Simulation summary

Calculations on (benzene)(1,3-cyclohexadiene)ruthenium adsorbed on a full inhibitor layer of (dimethylamino)trimethylsilane (bound by SiMe3(NMe2) + H* → SiC3H9* + C2H7N; 2.8 per nm²) on a-SiO$_2$ (4.1 OH/nm²) (in-plane cell area 1.45 nm²) with rev-vdW-DF2//r2SCAN+rVV10 (remark: not checked against measurements; one patch of a glass that a learned potential made; the slab has a lower form) yield a molecular adsorption energy (negative if bound) of -0.55 eV.

Calculations on WCl5 adsorbed on a full inhibitor layer of acetylacetone (enol) (bound by Hacac → C5H7O2* + ½ H2; 2.7 per nm²), less one molecule per cell, on W(110) (clean surface) (in-plane cell area 1.48 nm²) with rev-vdW-DF2//r2SCAN+rVV10 (remark: not checked against measurements) yield a molecular adsorption energy (negative if bound) of -5.63 eV.